Crystal & Space group & Case & Method & Bader charge of the Cu atom (defect charge -2) [e] \\
\hline
ordered In$_{0.25}$Al$_{0.75}$As & #215 & Cu at the Al position (Cu$_{Al}$), alloy with ordered site occupancies & DFT-r2SCAN & 0.22 \\